DFT results

Within r2SCAN+rVV10, the (001) surface of Ge11Sb [P-4m2] is found to have a surface energy per unit area of 0.27 J/m^2. The (100) surface of PbHf3O8 [P2] was studied in DFT (r2SCAN) (remark: perhaps lowered by a distortion), where its surface energy per unit area equals 1.69 J/m^2. Within DFT (r2SCAN), the (0001) surface of Zr3SiC2 [P63/mmc] is found to have a surface energy per unit area of 2.22 J/m^2. The (11-2) surface plane of Pa4Tl11LiF32 [Cm] was studied in DFT (r2SCAN) (remark: perhaps lowered by a distortion), where its surface energy per unit area equals 0.19 J/m^2. The (11-20) surface plane of CuSiAsS [R3m] was studied in DFT (r2SCAN), where its surface energy per unit area equals 0.63 J/m^2. Within r2SCAN+rVV10, the (110) surface of In3Al3SiS8 [P222] is found to have a surface energy per unit area of 0.27 J/m^2. The (10-11) surface plane of SnIr4Sb3 [R3] was studied in DFT (r2SCAN), where its surface energy per unit area equals 0.70 J/m^2. The (110) surface plane of AlFeK2O4 [C2221] was studied in r2SCAN+U, where its surface energy per unit area equals 0.99 J/m^2. Within DFT (r2SCAN), the (010) surface plane of HfGeO4 [P21/c] is found to have a surface energy per unit area of 0.27 J/m^2. The (0001) surface plane of FeBi2NaO6 [R3] was studied in r2SCAN+U+rVV10 (remark: may be polar), where its surface energy per unit area equals 0.84 J/m^2. Within DFT (r2SCAN), the (103) surface plane of Zr7La8SrN16 [P1] is found to have a surface energy per unit area of 0.90 J/m^2. Within DFT (r2SCAN), the (001) surface plane of Os2Re3Ta4Lu [P4/mmm] is found to have a surface energy per unit area of 2.23 J/m^2. Within DFT (r2SCAN), the (31-1) surface of AgPbZn2(AsO4)3 [C2/c] (remark: may be polar) is found to have a surface energy per unit area of 0.59 J/m^2. Within DFT (r2SCAN), the (12-32) surface plane of Al3Ga5SiO14 [R3] is found to have a surface energy per unit area of 1.56 J/m^2. The (01-15) surface plane of Bi6K5Te12 [R-3m] was studied in r2SCAN+rVV10, where its surface energy per unit area equals 0.41 J/m^2. The (01-13) surface plane of Ti2HfC2 [P-3m1] was studied in DFT (r2SCAN), where its surface energy per unit area equals 2.01 J/m^2. The (101) surface plane of SnPbK2IBrCl4 [P-1] was studied in r2SCAN+rVV10, where its surface energy per unit area equals 0.23 J/m^2. The (01-15) surface plane of Zn8Cd7GdAsTe7Se8 [R3m] was studied in DFT (r2SCAN) (remark: may be polar), where its surface energy per unit area equals 0.48 J/m^2. The (110) surface plane of β-V2Zn2O7 [C2/m] was studied in DFT (r2SCAN), where its surface energy per unit area equals 0.48 J/m^2. The (110) surface of LaRuGe3 [Pm-3n] was studied in DFT (r2SCAN) (remark: perhaps lowered by a distortion), where its surface energy per unit area equals 1.06 J/m^2. Within DFT (r2SCAN), the (0001) surface plane of PdRu2 [P-3m1] is found to have a surface energy per unit area of 1.34 J/m^2. Within DFT (r2SCAN), the (110) surface of Sr2MgSe2F2 [I4/mmm] (remark: may be polar) is found to have a surface energy per unit area of 0.78 J/m^2. Within r2SCAN+rVV10, the (213) surface plane of SnBeCu2Te4 [I-4] (remark: may be polar) is found to have a surface energy per unit area of 0.56 J/m^2. The (100) surface plane of tetragonal TiSrO3 was studied in DFT (r2SCAN), where its surface energy per unit area equals 1.18 J/m^2.